Q: What does r²SCAN give for NbSiAs [P4/nmm, #129] ((110) biaxial strain, ε = -3%) (remark: doubtful)?
A: The resistivity times mean free path, ρλ (mean over directions) is 42.23 10⁻¹⁶ Ω m².

Task: estimate the r2SCAN+rVV10 result for titanium nitride [P-6m2, #187].
Answer: net moment 0.38 μB per atom

Task: estimate the PET-OMat-S (machine-learned potential) result for CaNaP [F-43m, #216].
Answer: volume 26.0 Å³ per atom

Q: What does TM give for In₄TiN₅ [I-4m2, #119]?
A: The density of states within about 0.2 eV of the Fermi level is 0.232 states/eV per atom.

Task: estimate the GGA-PBEsol result for NbHfAs [P4/nmm, #129] (remark: without LO-TO splitting).
Answer: top optical phonon 284 cm⁻¹

Q: What does GGA-PBEsol give for NbV₄C₄ [I4/m, #87]?
A: The bulk modulus is 250 GPa.

Task: estimate the GGA-PBEsol result for Sn₃Ga₇ [C2/m, #12] (remark: doubtful).
Answer: density of states within about 0.2 eV of the Fermi level 0.382 states/eV per atom

Task: estimate the HSE06+BSE result for SnAgKF₆ [P312, #149].
Answer: binding energy of the lowest direct exciton 2.668 eV

Q: What does HSE give for AlCd₂ [P-62m, #189]?
A: The computed band gap is 0.00 eV.

Task: estimate the mBEEF result for ordered In₀.₂₅Ga₀.₅Al₀.₂₅Sb₀.₅As₀.₅ [Cm, #8] (-3% [001] uniaxial strain, lateral dimensions fixed).
Answer: computed smallest direct gap 0.563 eV

Q: What does DFT-LDA give for VNbCa₃O₈ [Cm, #8]?
A: The volume is 13.2 Å³ per atom.

Q: What does SevenNet-0 (machine-learned potential) give for Al₄Co₅Si [P4/mmm, #123] (remark: without LO-TO splitting)?
A: The top optical phonon is 366 cm⁻¹.

Task: estimate the GGA-PBEsol result for Ta2N [P-31m] (remark: without LO-TO splitting).
Answer: top optical phonon 632 cm⁻¹

Q: What does GGA-PBEsol give for calcium pyrovanadate [C2/m, #12] (remark: without LO-TO splitting)?
A: The top optical phonon is 921 cm⁻¹.

Q: What does HSE give for SnSrP [P4/nmm, #129] (remark: without LO-TO splitting)?
A: The top optical phonon is 360 cm⁻¹.

Task: estimate the HSE12 result for CuPt [Pmma, #51].
Answer: density of states within about 0.2 eV of the Fermi level 0.291 states/eV per atom and mean Fermi velocity 7.964 10⁵ m/s

Q: What does PET-MAD-S 1.6 (machine-learned potential) give for BaPdAu2 [R-3m]?
A: The elastic constant C44 is 13.58 GPa, the Poisson's ratio (Hill average) is 0.338, the longitudinal speed of sound in a polycrystal is 2.889 km/s, the transverse speed of sound in a polycrystal is 1.428 km/s and the elastic Debye temperature is 162.6 K.

Task: estimate the GGA-PBEsol result for In₂RbClBr₂ [I4/mmm, #139].
Answer: computed band gap 1.52 eV

Q: What does GGA-PBEsol give for CrCdAlF6 [P312] (on the lattice of CrCdInF6)?
A: The largest spin moment on one atom is 2.716 μB.

Q: What does r²SCAN give for magnesium metavanadate [C2/m, #12]?
A: The computed band gap is 2.95 eV.

Task: estimate the HSE result for Ga₂Ag₂La [I4/mmm, #139].
Answer: density of states within about 0.2 eV of the Fermi level 0.412 states/eV per atom

Task: estimate the MACE-MPA-0 (machine-learned potential) result for GaLi₂BS₄ [I-4, #82].
Answer: energy of formation -0.89 eV per atom

Task: estimate the r²SCAN result for Zr₆MoTi₂N₃ [C2/m, #12].
Answer: density of states within about 0.4 eV of the Fermi level 0.707 states/eV per atom

Q: What does PET-MAD-S 1.6 (machine-learned potential) give for Zr₃N₂ [R-3m, #166] (uniaxial [1-100] strain of +2.4%)?
A: The lowest optical phonon at the zone centre (negative if imaginary) is 112.7 cm⁻¹.

Q: What does GGA-PBEsol give for LuBaO₆Br [P312, #149] (P = 6 GPa) (remark: doubtful)?
A: The mean electronic relative permittivity is 4.195 and the long-wavelength refractive index (mean over directions) is 2.048.

Q: What does MS-B86bl give for GaV₅ [Cmmm, #65]?
A: The density of states within about 0.2 eV of the Fermi level is 1.030 states/eV per atom.

Task: estimate the RPA@r2SCAN result for Mo₂ZrC [Cmmm, #65].
Answer: energy of formation -0.20 eV per atom

Task: estimate the HISS result for AlGa₃N₂SbP [Cm, #8] (remark: doubtful: the cell isn't fully relaxed).
Answer: volume 16.5 Å³ per atom

Task: estimate the MS0 result for ZrPtGa [P63/mmc].
Answer: energy of formation -1.05 eV per atom

Q: What does HISS give for Sn₂GePb₉ [P3m1, #156]?
A: The lowest optical phonon at the zone centre (negative if imaginary) is 13.98 cm⁻¹.

Q: What does DFT-LDA give for GaIn₂Sb₃ [P3m1, #156]?
A: The energy of formation is -0.07 eV per atom.

Q: What does LDA (VWN) give for NiFe₂Cr [P4/mmm, #123] (P = 2.5 GPa) (remark: doubtful: the run may have ended in a false, metastable or unconverged electronic or spin state)?
A: The net moment is 0.00 μB per atom.